Relaxed structures from a DFT study of interstitial B at the Si core of the Frank partial of vacancy type in SiC (P63mc)

They can include metastable forms and reference structures, such as a clean host or a free molecule. Learned potentials proposed many of the starting structures, and made any amorphous part.

The defect in the perfect supercell (BC384Si384, charge +1), relaxed in r2SCAN:
769
Lattice="15.992 -20.1532 0 15.992 20.1532 0 0 0 12.3107" pbc="T T T"
Si 17.753 -17.658 0.027
C 17.748 -15.765 0.006
C 21.321 -13.229 0.002
Si 19.546 -12.597 0
C 19.545 -10.704 0
Si 21.323 -10.078 0.001
C 10.662 -8.188 -0.001
C 15.992 -8.189 -0.001
C 21.323 -8.19 0.001
Si 7.11 -7.56 0
Si 17.769 -7.557 0
Si 23.099 -7.559 0.002
C 7.111 -5.665 0.001
C 12.44 -5.663 0
C 17.769 -5.663 0
C 23.099 -5.663 0.002
Si 5.336 -5.044 0.003
Si 10.663 -5.039 0
Si 15.992 -5.039 0
Si 21.321 -5.04 0.001
Si 26.651 -5.042 0.002
C 5.336 -3.155 0.004
C 10.664 -3.151 0.001
C 15.993 -3.151 0
C 21.322 -3.151 0
C 26.652 -3.149 0.001
Si 3.563 -2.53 0.006
Si 8.888 -2.521 0.003
Si 14.216 -2.519 0.001
Si 19.544 -2.52 0
Si 24.871 -2.52 0
C 3.561 -0.631 0.005
C 8.887 -0.626 0.003
C 14.216 -0.625 0.001
Si 0.13 -0.097 0.032
Si 5.34 -0.005 0.005
Si 10.664 -0.001 0.002
Si 15.992 -0.001 0
C 5.327 1.884 0.007
C 10.662 1.888 0.002
C 15.992 1.888 0
Si 7.109 2.518 0.004
Si 12.439 2.519 0.001
C 7.105 4.412 0.003
C 12.438 4.414 0.001
Si 5.33 5.037 0.004
Si 10.662 5.037 0.002
Si 15.991 5.037 0
C 10.661 6.927 0.002
C 15.992 6.927 0.001
Si 8.885 7.557 0.002
Si 14.215 7.557 0.002
Si 19.545 7.557 -0.001
C 8.885 9.452 0.002
C 14.215 9.453 0.002
C 19.546 9.451 0
Si 10.662 10.076 0.003
Si 15.992 10.075 0.002
Si 21.323 10.074 -0.001
C 10.662 11.967 0.003
C 15.992 11.966 0.003
C 21.325 11.962 0
Si 12.439 12.597 0.004
Si 17.77 12.593 0.003
C 12.44 14.498 0.006
C 17.77 14.492 0.004
Si 15.994 15.112 0.006
C 15.999 17.019 0.012
Si 14.23 17.648 0.028
B 30.602 0.987 0.681
C 29.349 1.862 1.427
C 15.107 -15.722 1.544
Si 13.32 -15.109 1.523
Si 18.656 -15.119 1.543
C 13.326 -13.228 1.532
C 18.654 -13.232 1.537
Si 11.547 -12.594 1.532
Si 16.881 -12.593 1.536
C 11.55 -10.702 1.535
C 16.88 -10.702 1.537
C 22.211 -10.702 1.54
Si 7.996 -10.078 1.537
Si 13.326 -10.075 1.536
Si 18.658 -10.077 1.538
C 7.998 -8.19 1.539
C 13.327 -8.189 1.537
C 18.657 -8.19 1.539
C 23.988 -8.189 1.541
Si 9.774 -7.558 1.538
Si 15.104 -7.557 1.538
Si 20.434 -7.558 1.54
Si 25.764 -7.559 1.542
C 9.775 -5.664 1.539
C 15.104 -5.663 1.539
C 20.434 -5.664 1.54
C 25.765 -5.663 1.542
Si 8 -5.041 1.54
Si 13.328 -5.039 1.539
Si 18.657 -5.039 1.539
Si 23.986 -5.041 1.54
C 2.683 -3.168 1.547
C 8 -3.152 1.542
C 13.328 -3.151 1.539
C 18.657 -3.151 1.538
C 23.987 -3.151 1.539
Si 6.225 -2.523 1.544
Si 11.552 -2.519 1.54
Si 16.88 -2.519 1.539
Si 22.208 -2.52 1.538
Si 27.528 -2.536 1.543
C 6.223 -0.627 1.545
C 11.551 -0.625 1.541
C 16.88 -0.625 1.539
C 22.21 -0.625 1.536
C 27.521 -0.636 1.536
Si 8.001 -0.002 1.543
Si 13.328 -0.001 1.54
Si 18.656 -0.001 1.538
Si 23.983 -0.001 1.534
C 7.996 1.887 1.542
C 13.326 1.888 1.54
C 18.657 1.888 1.537
C 23.99 1.887 1.531
Si 4.447 2.517 1.546
Si 9.774 2.519 1.541
Si 15.103 2.519 1.539
Si 20.432 2.519 1.535
Si 25.763 2.521 1.522
C 4.438 4.41 1.542
C 9.772 4.414 1.541
C 15.103 4.414 1.539
C 20.433 4.413 1.535
C 25.766 4.412 1.527
Si 7.997 5.037 1.542
Si 13.326 5.037 1.54
Si 18.656 5.037 1.537
Si 23.985 5.038 1.531
C 7.995 6.926 1.541
C 13.326 6.927 1.54
C 18.657 6.926 1.538
C 23.988 6.925 1.534
Si 6.22 7.557 1.541
Si 11.55 7.557 1.541
Si 16.88 7.557 1.539
Si 22.21 7.557 1.536
C 11.55 9.453 1.541
C 16.881 9.452 1.54
C 22.212 9.45 1.538
Si 7.996 10.075 1.541
Si 13.327 10.075 1.541
Si 18.658 10.074 1.54
C 13.327 11.966 1.542
C 18.659 11.964 1.54
Si 15.104 12.593 1.542
Si 20.438 12.59 1.54
C 15.105 14.493 1.544
C 20.441 14.483 1.542
Si 13.329 15.112 1.544
Si 18.668 15.1 1.545
C 29.323 -3.135 1.551
C 0.946 -0.666 1.567
Si 2.703 -0.015 1.56
C 2.659 1.876 1.558
Si 16.909 17.603 1.562
Si 15.179 -17.572 1.666
Si 29.279 -0.097 1.663
Si 31.958 0.021 3.03
C 16.032 -18.245 3.141
Si 17.799 -17.625 3.114
C 17.774 -15.735 3.086
Si 16.003 -15.096 3.093
C 10.666 -13.235 3.07
C 15.994 -13.22 3.078
C 21.322 -13.229 3.079
Si 14.214 -12.592 3.073
Si 19.547 -12.597 3.078
C 8.886 -10.704 3.075
C 14.215 -10.701 3.074
C 19.545 -10.703 3.077
Si 10.662 -10.077 3.075
Si 15.992 -10.076 3.076
Si 21.323 -10.078 3.079
C 10.662 -8.19 3.076
C 15.992 -8.189 3.077
C 21.323 -8.19 3.079
Si 7.11 -7.56 3.078
Si 12.439 -7.557 3.076
Si 17.769 -7.557 3.078
Si 23.099 -7.559 3.079
C 7.111 -5.665 3.079
C 12.44 -5.663 3.077
C 17.769 -5.663 3.078
C 23.1 -5.664 3.079
Si 5.336 -5.044 3.081
Si 10.664 -5.039 3.078
Si 15.992 -5.039 3.078
Si 21.322 -5.04 3.078
Si 26.651 -5.045 3.083
C 5.338 -3.155 3.083
C 10.664 -3.151 3.079
C 15.993 -3.151 3.078
C 21.322 -3.151 3.077
C 26.652 -3.155 3.083
Si 3.566 -2.528 3.088
Si 8.888 -2.52 3.081
Si 14.216 -2.519 3.078
Si 19.544 -2.52 3.077
Si 24.871 -2.524 3.079
C 30.203 -0.667 3.136
C 3.571 -0.631 3.094
C 8.887 -0.625 3.082
C 14.215 -0.625 3.079
C 19.545 -0.625 3.076
C 24.872 -0.627 3.075
Si 5.344 -0.003 3.088
Si 10.664 -0.001 3.08
Si 15.992 -0.001 3.078
Si 21.32 -0.001 3.075
Si 26.64 -0.008 3.084
C 5.333 1.886 3.084
C 10.661 1.888 3.08
C 15.991 1.888 3.077
C 21.323 1.888 3.073
C 26.678 1.879 3.051
Si 7.112 2.519 3.082
Si 12.439 2.519 3.079
Si 17.767 2.519 3.076
Si 23.098 2.519 3.069
Si 28.457 2.496 3.064
C 7.107 4.413 3.08
C 12.438 4.414 3.079
C 17.768 4.414 3.076
C 23.099 4.413 3.07
C 28.443 4.389 3.054
Si 5.332 5.037 3.082
Si 10.662 5.037 3.08
Si 15.991 5.037 3.077
Si 21.32 5.037 3.073
Si 26.655 5.03 3.064
C 10.661 6.926 3.08
C 15.992 6.927 3.078
C 21.323 6.925 3.075
Si 8.885 7.557 3.08
Si 14.215 7.557 3.079
Si 19.545 7.556 3.077
Si 24.877 7.554 3.073
C 8.884 9.452 3.08
C 14.215 9.453 3.08
C 19.546 9.451 3.078
Si 10.661 10.075 3.08
Si 15.992 10.074 3.08
Si 21.323 10.073 3.078
C 10.662 11.965 3.081
C 15.993 11.964 3.081
C 21.325 11.962 3.079
Si 12.438 12.593 3.081
Si 17.771 12.59 3.081
C 12.44 14.492 3.082
C 17.773 14.485 3.082
Si 15.997 15.103 3.087
C 15.998 16.992 3.089
Si 14.22 17.603 3.112
Si 15.118 -17.624 4.65
C 15.106 -15.734 4.62
Si 13.329 -15.116 4.606
Si 18.665 -15.111 4.625
C 13.326 -13.23 4.607
C 18.658 -13.226 4.619
Si 11.549 -12.596 4.61
Si 16.884 -12.589 4.618
C 11.55 -10.703 4.612
C 16.881 -10.699 4.615
C 22.211 -10.702 4.618
Si 7.997 -10.079 4.614
Si 13.326 -10.075 4.613
Si 18.659 -10.076 4.617
C 7.998 -8.191 4.616
C 13.327 -8.189 4.615
C 18.658 -8.189 4.617
C 23.988 -8.19 4.619
Si 9.774 -7.558 4.615
Si 15.104 -7.557 4.616
Si 20.435 -7.558 4.617
Si 25.764 -7.56 4.62
C 9.775 -5.664 4.617
C 15.104 -5.663 4.616
C 20.435 -5.664 4.617
C 25.765 -5.665 4.621
Si 7.999 -5.041 4.618
Si 13.328 -5.039 4.616
Si 18.657 -5.039 4.617
Si 23.987 -5.042 4.619
C 2.668 -3.151 4.622
C 8 -3.152 4.62
C 13.328 -3.151 4.617
C 18.657 -3.151 4.616
C 23.987 -3.152 4.618
C 29.315 -3.168 4.635
Si 6.226 -2.522 4.622
Si 11.552 -2.519 4.618
Si 16.88 -2.519 4.616
Si 22.209 -2.521 4.616
Si 27.54 -2.528 4.624
C 0.881 -0.616 4.6
C 6.226 -0.626 4.625
C 11.551 -0.625 4.619
C 16.88 -0.625 4.616
C 22.21 -0.625 4.614
C 27.54 -0.629 4.618
Si 2.664 -0.005 4.622
Si 8.002 -0.001 4.622
Si 13.328 -0.001 4.618
Si 18.655 -0.001 4.615
Si 23.983 -0.002 4.614
Si 29.315 -0.014 4.647
C 2.682 1.885 4.636
C 7.997 1.887 4.621
C 13.326 1.888 4.618
C 18.657 1.888 4.614
C 23.995 1.887 4.603
C 29.335 1.878 4.606
Si 4.455 2.518 4.629
Si 9.775 2.519 4.62
Si 15.103 2.519 4.616
Si 20.432 2.519 4.611
Si 25.772 2.519 4.601
C 4.445 4.412 4.622
C 9.773 4.414 4.619
C 15.103 4.414 4.616
C 20.433 4.413 4.612
C 25.768 4.41 4.603
Si 7.997 5.037 4.62
Si 13.326 5.038 4.618
Si 18.656 5.037 4.614
Si 23.987 5.037 4.607
C 7.995 6.926 4.619
C 13.326 6.927 4.618
C 18.657 6.926 4.615
C 23.989 6.924 4.611
Si 6.22 7.557 4.619
Si 11.549 7.557 4.619
Si 16.88 7.557 4.617
Si 22.211 7.556 4.613
C 11.549 9.452 4.619
C 16.88 9.452 4.618
C 22.212 9.45 4.616
Si 7.996 10.075 4.619
Si 13.326 10.074 4.619
Si 18.658 10.073 4.618
C 13.326 11.965 4.621
C 18.659 11.963 4.619
Si 15.104 12.591 4.621
Si 20.436 12.593 4.618
C 15.104 14.486 4.623
C 20.436 14.489 4.619
Si 13.325 15.101 4.629
Si 18.661 15.111 4.621
Si 16.886 17.641 4.623
C 10.661 -13.227 6.148
Si 14.215 -12.593 6.148
Si 0.006 -0.004 6.149
C 21.323 1.888 6.148
C 26.653 1.887 6.14
Si 23.097 2.52 6.144
Si 28.425 2.522 6.14
C 23.099 4.413 6.146
C 28.429 4.414 6.14
Si 21.32 5.037 6.15
Si 26.65 5.04 6.144
C 15.998 -18.267 6.168
Si 17.776 -17.634 6.167
C 17.77 -15.74 6.159
Si 15.996 -15.108 6.159
C 15.993 -13.224 6.154
C 21.323 -13.228 6.159
Si 19.548 -12.594 6.158
C 8.885 -10.702 6.153
C 14.215 -10.701 6.151
C 19.546 -10.701 6.156
Si 10.661 -10.076 6.152
Si 15.992 -10.074 6.154
Si 21.323 -10.078 6.157
C 10.662 -8.189 6.154
C 15.992 -8.188 6.155
C 21.323 -8.189 6.157
Si 7.109 -7.559 6.155
Si 12.439 -7.557 6.154
Si 17.77 -7.557 6.155
Si 23.099 -7.559 6.157
C 7.11 -5.664 6.156
C 12.44 -5.663 6.155
C 17.77 -5.663 6.155
C 23.1 -5.664 6.157
Si 5.334 -5.041 6.158
Si 10.664 -5.039 6.156
Si 15.993 -5.039 6.155
Si 21.322 -5.04 6.156
Si 26.652 -5.043 6.161
C 5.334 -3.152 6.16
C 10.664 -3.151 6.157
C 15.993 -3.151 6.155
C 21.322 -3.151 6.155
C 26.652 -3.153 6.16
Si 3.559 -2.521 6.16
Si 8.888 -2.52 6.158
Si 14.216 -2.519 6.156
Si 19.544 -2.52 6.155
Si 24.873 -2.522 6.156
C 3.555 -0.626 6.161
C 8.887 -0.625 6.16
C 14.216 -0.625 6.156
C 19.544 -0.625 6.153
C 24.873 -0.626 6.152
C 30.211 -0.629 6.166
Si 5.335 -0.003 6.161
Si 10.664 -0.001 6.159
Si 15.992 -0.001 6.155
Si 21.319 -0.001 6.152
Si 26.646 -0.002 6.153
C 5.336 1.886 6.166
C 10.661 1.888 6.159
C 15.991 1.888 6.155
Si 7.112 2.518 6.162
Si 12.438 2.519 6.157
Si 17.767 2.519 6.153
C 7.108 4.413 6.16
C 12.438 4.414 6.157
C 17.768 4.414 6.153
Si 5.334 5.038 6.161
Si 10.661 5.037 6.158
Si 15.991 5.037 6.155
C 10.661 6.926 6.158
C 15.991 6.927 6.156
C 21.322 6.926 6.152
Si 8.884 7.556 6.158
Si 14.214 7.557 6.157
Si 19.545 7.556 6.154
Si 24.875 7.558 6.15
C 8.884 9.451 6.158
C 14.215 9.453 6.158
C 19.546 9.451 6.156
Si 10.661 10.074 6.158
Si 15.992 10.074 6.158
Si 21.323 10.075 6.155
C 10.661 11.963 6.159
C 15.993 11.964 6.159
C 21.324 11.963 6.156
Si 12.437 12.591 6.162
Si 17.77 12.593 6.158
C 12.436 14.486 6.166
C 17.77 14.489 6.159
Si 15.995 15.111 6.16
C 15.995 17.003 6.16
Si 14.218 17.627 6.167
Si 15.098 -17.632 7.685
C 15.1 -15.738 7.69
Si 13.323 -15.108 7.68
Si 18.659 -15.115 7.697
C 13.326 -13.223 7.685
C 18.657 -13.228 7.696
Si 11.547 -12.592 7.687
Si 16.882 -12.591 7.692
C 11.55 -10.7 7.69
C 16.881 -10.699 7.692
C 22.211 -10.702 7.697
Si 7.995 -10.077 7.692
Si 13.326 -10.075 7.69
Si 18.658 -10.076 7.695
C 7.997 -8.189 7.693
C 13.327 -8.188 7.692
C 18.658 -8.189 7.695
C 23.988 -8.189 7.697
Si 9.774 -7.557 7.693
Si 15.104 -7.556 7.693
Si 20.434 -7.558 7.695
Si 25.765 -7.559 7.698
C 9.775 -5.663 7.694
C 15.104 -5.663 7.694
C 20.434 -5.664 7.695
C 25.765 -5.663 7.699
Si 7.999 -5.04 7.695
Si 13.328 -5.039 7.694
Si 18.657 -5.039 7.694
Si 23.987 -5.041 7.697
C 2.668 -3.152 7.699
C 7.999 -3.151 7.697
C 13.328 -3.15 7.695
C 18.657 -3.151 7.694
C 23.987 -3.151 7.695
C 29.319 -3.15 7.705
Si 6.224 -2.521 7.698
Si 11.552 -2.519 7.696
Si 16.88 -2.519 7.694
Si 22.208 -2.52 7.694
Si 27.54 -2.52 7.697
C 0.891 -0.625 7.695
C 6.221 -0.626 7.7
C 11.551 -0.625 7.697
C 16.88 -0.625 7.694
C 22.207 -0.625 7.691
C 27.539 -0.623 7.691
Si 2.669 -0.003 7.698
Si 8 -0.002 7.699
Si 13.328 -0.001 7.695
Si 18.655 -0.001 7.692
Si 23.979 -0.001 7.688
Si 29.315 0.004 7.685
C 2.666 1.886 7.706
C 7.995 1.887 7.701
C 13.327 1.888 7.695
C 18.656 1.888 7.691
C 23.982 1.888 7.683
C 29.313 1.892 7.673
Si 4.444 2.518 7.702
Si 9.774 2.519 7.699
Si 15.103 2.519 7.694
Si 20.432 2.519 7.688
Si 25.753 2.523 7.676
C 4.441 4.412 7.699
C 9.772 4.414 7.697
C 15.103 4.414 7.694
C 20.433 4.413 7.689
C 25.76 4.416 7.68
Si 7.996 5.037 7.699
Si 13.326 5.037 7.695
Si 18.656 5.037 7.692
Si 23.983 5.04 7.685
C 7.995 6.926 7.698
C 13.326 6.927 7.696
C 18.657 6.926 7.693
C 23.986 6.927 7.689
Si 6.22 7.557 7.698
Si 11.55 7.557 7.697
Si 16.88 7.557 7.695
Si 22.209 7.558 7.691
C 11.55 9.453 7.697
C 16.881 9.452 7.696
C 22.211 9.452 7.693
Si 7.996 10.075 7.697
Si 13.326 10.075 7.698
Si 18.658 10.074 7.695
C 13.327 11.966 7.7
C 18.658 11.964 7.696
Si 15.104 12.594 7.697
Si 20.436 12.594 7.695
C 15.104 14.491 7.699
C 20.436 14.489 7.697
Si 13.328 15.112 7.701
Si 18.66 15.111 7.697
Si 16.886 17.632 7.696
Si 15.988 -20.15 9.222
C 15.985 -18.265 9.22
Si 17.762 -17.633 9.236
C 17.763 -15.742 9.235
Si 15.99 -15.106 9.224
C 10.658 -13.223 9.225
C 15.991 -13.223 9.229
C 21.321 -13.229 9.237
Si 14.214 -12.588 9.224
Si 19.545 -12.599 9.236
C 8.884 -10.7 9.23
C 14.215 -10.698 9.228
C 19.545 -10.704 9.235
Si 10.66 -10.075 9.229
Si 15.992 -10.074 9.231
Si 21.323 -10.079 9.235
C 10.662 -8.188 9.231
C 15.993 -8.188 9.232
C 21.322 -8.19 9.234
Si 7.109 -7.559 9.233
Si 12.439 -7.556 9.231
Si 17.769 -7.557 9.233
Si 23.099 -7.559 9.235
C 7.11 -5.664 9.234
C 12.44 -5.663 9.233
C 17.77 -5.663 9.233
C 23.099 -5.664 9.235
Si 5.334 -5.042 9.235
Si 10.663 -5.039 9.233
Si 15.993 -5.039 9.233
Si 21.321 -5.04 9.234
Si 26.653 -5.038 9.238
C 5.334 -3.153 9.237
C 10.663 -3.151 9.234
C 15.993 -3.151 9.233
C 21.322 -3.151 9.233
C 26.655 -3.148 9.238
Si 3.56 -2.525 9.235
Si 8.888 -2.52 9.235
Si 14.216 -2.519 9.233
Si 19.544 -2.52 9.232
Si 24.873 -2.519 9.233
C 3.558 -0.628 9.236
C 8.887 -0.625 9.237
C 14.216 -0.625 9.234
C 19.544 -0.625 9.232
C 24.868 -0.624 9.226
C 30.207 -0.618 9.22
Si 5.337 -0.003 9.238
Si 10.664 -0.001 9.236
Si 15.992 -0.001 9.233
Si 21.318 -0.001 9.23
Si 26.636 0.005 9.219
C 5.323 1.886 9.245
C 10.662 1.888 9.236
C 15.992 1.888 9.232
C 21.319 1.888 9.227
C 26.639 1.893 9.211
Si 7.106 2.518 9.241
Si 12.439 2.519 9.235
Si 17.768 2.519 9.231
Si 23.091 2.52 9.222
Si 28.405 2.536 9.191
C 7.105 4.412 9.238
C 12.438 4.414 9.235
C 17.768 4.414 9.231
C 23.097 4.414 9.225
C 28.421 4.425 9.212
Si 5.329 5.036 9.238
Si 10.662 5.037 9.236
Si 15.991 5.037 9.233
Si 21.319 5.038 9.228
Si 26.644 5.046 9.219
C 10.661 6.927 9.236
C 15.992 6.927 9.234
C 21.322 6.926 9.23
Si 8.885 7.557 9.236
Si 14.215 7.557 9.235
Si 19.544 7.557 9.232
Si 24.872 7.561 9.227
C 8.885 9.453 9.236
C 14.215 9.453 9.236
C 19.546 9.452 9.233
Si 10.662 10.076 9.236
Si 15.992 10.075 9.235
Si 21.323 10.075 9.232
C 10.663 11.967 9.237
C 15.992 11.967 9.237
C 21.324 11.964 9.233
Si 12.44 12.599 9.24
Si 17.77 12.593 9.235
C 12.442 14.501 9.245
C 17.77 14.49 9.237
Si 15.994 15.111 9.235
C 15.993 17.004 9.236
Si 14.219 17.64 9.236
Si 15.073 -17.604 10.712
Si 13.315 -15.097 10.749
Si 29.28 0.023 10.71
C 29.29 1.91 10.722
Si 25.747 2.523 10.749
C 15.09 -15.724 10.761
Si 18.651 -15.124 10.774
C 13.323 -13.217 10.762
C 18.653 -13.235 10.776
Si 11.545 -12.589 10.764
Si 16.88 -12.594 10.769
C 11.549 -10.698 10.768
C 16.88 -10.702 10.771
C 22.211 -10.702 10.774
Si 7.995 -10.077 10.77
Si 13.326 -10.074 10.768
Si 18.657 -10.077 10.772
C 7.997 -8.189 10.771
C 13.327 -8.188 10.77
C 18.657 -8.19 10.772
C 23.988 -8.189 10.774
Si 9.774 -7.557 10.771
Si 15.104 -7.556 10.771
Si 20.434 -7.558 10.773
Si 25.764 -7.558 10.774
C 9.775 -5.663 10.772
C 15.104 -5.663 10.772
C 20.434 -5.664 10.773
C 25.765 -5.662 10.775
Si 7.999 -5.041 10.773
Si 13.328 -5.039 10.772
Si 18.657 -5.039 10.772
Si 23.986 -5.04 10.773
C 2.671 -3.156 10.777
C 7.999 -3.152 10.774
C 13.328 -3.151 10.772
C 18.657 -3.151 10.772
C 23.987 -3.15 10.772
C 29.33 -3.113 10.795
Si 6.225 -2.523 10.775
Si 11.552 -2.519 10.773
Si 16.88 -2.519 10.772
Si 22.208 -2.52 10.771
Si 27.537 -2.512 10.774
C 0.901 -0.637 10.757
C 6.223 -0.627 10.776
C 11.551 -0.625 10.774
C 16.88 -0.625 10.772
C 22.208 -0.625 10.769
C 27.525 -0.617 10.76
Si 2.683 -0.01 10.773
Si 8.001 -0.002 10.775
Si 13.328 -0.001 10.773
Si 18.656 -0.001 10.771
Si 23.98 0 10.765
C 2.637 1.877 10.79
C 7.995 1.886 10.777
C 13.327 1.888 10.773
C 18.656 1.888 10.77
C 23.979 1.888 10.76
Si 4.434 2.517 10.785
Si 9.774 2.519 10.775
Si 15.104 2.519 10.772
Si 20.431 2.519 10.768
C 4.435 4.409 10.778
C 9.772 4.413 10.774
C 15.103 4.414 10.772
C 20.433 4.414 10.768
C 25.761 4.416 10.759
Si 7.996 5.037 10.775
Si 13.326 5.038 10.773
Si 18.656 5.037 10.77
Si 23.982 5.04 10.763
C 7.995 6.926 10.775
C 13.326 6.927 10.774
C 18.657 6.926 10.771
C 23.986 6.927 10.767
Si 6.22 7.557 10.774
Si 11.55 7.558 10.774
Si 16.88 7.557 10.772
Si 22.209 7.558 10.768
C 11.55 9.454 10.774
C 16.881 9.453 10.774
C 22.211 9.451 10.77
Si 7.996 10.075 10.774
Si 13.327 10.076 10.775
Si 18.658 10.075 10.773
C 13.328 11.968 10.777
C 18.658 11.965 10.774
Si 15.104 12.596 10.776
Si 20.437 12.592 10.773
C 15.105 14.498 10.778
C 20.437 14.488 10.775
Si 13.332 15.125 10.785
Si 18.663 15.107 10.775
Si 16.892 17.617 10.767
Si 28.388 2.55 12.249
C 15.885 -18.291 12.285
Si 15.986 -15.109 12.3
C 10.658 -13.223 12.303
C 15.989 -13.228 12.308
Si 14.213 -12.591 12.303
C 8.884 -10.701 12.308
C 14.215 -10.7 12.307
Si 10.66 -10.075 12.308
Si 15.992 -10.075 12.309
Si 12.439 -7.557 12.309
C 19.545 -0.625 12.309
C 24.874 -0.624 12.306
C 30.192 -0.507 12.284
Si 21.319 -0.001 12.308
Si 26.642 0.005 12.296
C 21.321 1.888 12.307
C 26.637 1.889 12.287
Si 17.768 2.519 12.309
Si 23.095 2.52 12.303
C 17.768 4.414 12.309
C 23.099 4.414 12.304
C 28.426 4.429 12.289
Si 21.32 5.038 12.306
Si 26.643 5.047 12.297
C 21.322 6.926 12.308
Si 24.872 7.56 12.305
